Simulation summary

According to DFT (LDA), TiNb6C2N5 (space group Imm2, no. 44) (remark: doubtful: it includes the strain energy of another functional's geometry) has an E_form of -1.44 eV per atom.
According to r²SCAN+rVV10, LaCoPtSi2 (space group P4/nmm, no. 129) has an E_form of -0.91 eV per atom.
According to SevenNet-0 (machine-learned potential), HfAl2F8 (space group C2/m) (-2% biaxial strain in the (010) plane) has an elastic strain energy of 4.823 meV per atom and a mean in-plane stress σ_∥ (positive = tensile) of -2.872 GPa.
According to vdW-DF2, Sn3PtS8 (space group P-3m1) has an effective mass of electrons of 0.59 m_e.
According to DFT-r2SCAN, Hf2NiAl3 (space group R-3m, no. 166) has an E_form of -0.58 eV per atom.
At the MN12-SX level, Ba4Sb2S (space group I4/mmm, no. 139) shows a calculated smallest direct gap of 1.184 eV.
According to HSE06+D3, PF3 (space group Ama2, no. 40) (at 4 gigapascals) has a calculated band gap of 7.31 eV.
According to r²SCAN+D3(BJ), A7 P (space group R-3m, no. 166) (+1% strain along the [1-100] axis, no transverse cell relaxation) has a mean distance to the closest neighbouring atom of 2.286 angstrom, a d_min(P–first shell) of 2.286 angstrom and a maximum first-shell bond length around phosphorus of 2.307 angstrom.
According to DFT-HSE06, LuSb2O4Cl (space group P4/mmm, no. 123) has a volume per atom of 15.3 Å^3/atom.
At the rev-vdW-DF2 level, SnBiS (space group C2/m, no. 12) (at 6 gigapascals) shows a density of states within about 0.2 eV of the Fermi energy of 0.229 states/eV per atom.
At the PET-OMat-S (machine-learned potential) level, V4Mo3Ni (space group P4/mmm, no. 123) shows an E_form of -0.09 eV per atom.
At the DFT-r2SCAN level, Ti3Te (space group Pm-3n, no. 223) (under uniaxial strain of -1% in the [001] direction) shows a volume per atom of 17.3 Å^3/atom.
At the DFT-PBEsol level, Ca2Au10AlGa (space group P-4m2) shows a lattice parameter a of 7.037 angstrom, a lattice parameter c of 5.244 angstrom, a mass density of 13.73 g/cc and a mean distance to the closest neighbouring atom of 2.761 angstrom.
At the DFT-HSE06 level, RePt3 (space group P63/mmc, no. 194) shows an isotropic shear modulus μ (Hill approximation) of 117.2 GPa, a Young's modulus (Voigt–Reuss–Hill average) of 312.7 GPa, a C11 of 482.5 GPa, a C12 of 245.5 GPa, a C13 of 204.2 GPa and a C33 of 567.8 GPa.
At the PET-OMat-S+D3(BJ) (machine-learned potential) level, K2Li2HfS4 (space group C2/m) shows a volume per atom of 20.5 Å^3/atom.
At the MS1 level, Pd2NiIn (space group P4/mmm) shows an E_form of -0.32 eV per atom.